Formula, Symmetry, Method, Remark, Formation energy from the elements [eV per atom]
In3Rh4Ti, "I4/mmm, No. 139", MACE-MPA-0 (machine-learned potential), doubtful: it relaxed to a cell whose proportions differ from the given one's by over 8%, -0.6